First-principles data

monoclinic CrZr2S4 (C2/m) by r2SCAN meta-GGA => plasma frequency 2.48 eV, root-mean-square Fermi velocity 4.10 ×10⁵ m/s, resistivity–mean free path product (ρλ) 35.1 ×10⁻¹⁶ Ω m², smallest intraband plasma frequency 1.35 eV, largest intraband plasma frequency 3.07 eV, resistivity–mean free path product along the best axis 25.2 ×10⁻¹⁶ Ω m²
monoclinic ordered Hf0.5Zr2.5N2 (C2/m) by r2SCAN meta-GGA => shear elastic modulus 95.5 GPa, elastic modulus (E) 246 GPa, Poisson ratio 0.29, calculated density 7.93 g cm⁻³, bulk modulus B 191 GPa, universal elastic anisotropy index 0.53